Simulation summary

Compound & Space group & System & Method & Bulk modulus [GPa] \\
\hline
orthorhombic ZrTiTa$_{2}$Co$_{2}$ & Cmme, no. 67 & 2 + 2 superlattice & EAM (force field) & 149 \\